Simulation summary

formula; space group; system; method; remark; result
PbSi3C4; R3m; -; SevenNet-0 (machine-learned potential); without LO-TO splitting; top optical phonon 965 cm⁻¹
MgBr2; R-3m, rhombohedral; -; LDA; -; "elastic constant C33 30.42 GPa; elastic constant C44 6.74 GPa; Poisson's ratio (Hill average) 0.278"
PbCaHf2O6; P4/mmm, tetragonal; at a pressure of 3 GPa; PBEsol; -; volume 13.4 Å³ per atom
Ba2ZrSnO6; P4/mmm; on the lattice of Pb2ZrSnO6; PBE; -; "shear modulus (Hill average) 99.86 GPa; Young's modulus (Hill average) 250.8 GPa; elastic constant C11 304.8 GPa; elastic constant C12 117.0 GPa; elastic constant C13 95.49 GPa"
GeHf5N8; I-4, tetragonal; -; PBE; -; volume 14.8 Å³ per atom
BiIn2SbTe6; -; freestanding sheet, uniaxial strain εxx = +2%, x ∥ shortest lattice vector; PBE; doubtful; electron affinity 5.12 eV
WReS2Se2; P-6m2, hexagonal; at a pressure of 4 GPa; PBE+D3(BJ); -; "spin polarisation near the Fermi level -1.56 %; largest spin moment on one atom 0.366 μB"
Cd2STe; P3m1, trigonal; P3m1-ordered, unlike-pair fraction 38%; PET-MAD-S 1.6 (machine-learned potential); -; energy relative to the P3m1 order with 25% unlike pairs 1.111 meV/atom
Cd2SSe; P-4m2; -1.5% biaxial strain in the (001) plane; PBEsol; -; "energy relative to the unstrained cell 1.976 meV/atom; mean in-plane stress, positive in tension -0.724 GPa"
Nb2TiVO8; Cm, monoclinic; -2.4% (001) biaxial strain, out-of-plane dimension fixed; r²SCAN; -; calculated band gap 0.00 eV
BiSb; P63/mmc, hexagonal; -; PBE+D3(BJ); -; bulk modulus 53 GPa
Si5Ge2Sn3; R3m; -; PBEsol; doubtful; density of states within about 0.2 eV of the Fermi level 0.143 states/eV per atom
Sn3GeSi2N8; Pm, monoclinic; -; PBEsol; -; "shortest distance from Sn to its first shell of neighbours 1.981 Å; longest distance from Sn to its first shell of neighbours 2.074 Å"
Ba2Au2CS; P-6m2, hexagonal; using the Ba2Ag2CS cell parameters; r²SCAN; -; density of states within about 0.2 eV of the Fermi level 0.171 states/eV per atom
NiSi2; Fm-3m; -; r²SCAN; -; "elastic constant C44 86.03 GPa; Poisson's ratio (Hill average) 0.341; longitudinal speed of sound in a polycrystal 7.046 km/s; transverse speed of sound in a polycrystal 3.464 km/s; elastic Debye temperature 491.3 K"
Hf3Si3N8; R3, rhombohedral; -; PET-OMat-S+D3(BJ) (machine-learned potential); without LO-TO splitting; top optical phonon 913 cm⁻¹